Simulation summary

At the r2SCAN+rVV10 level, HF-treated ZnO(10-10) (wurtzite, bare before treatment, 8.9 molecules adsorbed per nm²) (A = 1.34 nm² per surface cell) (remark: a rebuilt layer, which a real surface needn't reach) shows a highest occupied energy level in the top half of the slab with respect to vacuum of -7.00 eV and an E_LUMO − E_vac for the upper half of the slab of -5.19 eV.
According to harmonic transition-state theory on RPBE//rev-vdW-DF2, SiCl* → Cl* + Si* on Si-terminated tetragonal MoSi2(112) (remark: the surface itself rearranges; the saddle has no imaginary mode on a rigid slab; the saddle is mainly another motion than the bond's breaking) has a log₁₀ of the forward rate constant kf (s⁻¹) at 200 °C of 9.0, a log₁₀ of the forward rate constant kf (s⁻¹) at 300 °C of 9.6 and a log₁₀ of the forward rate constant kf (s⁻¹) at 400 °C of 10.1.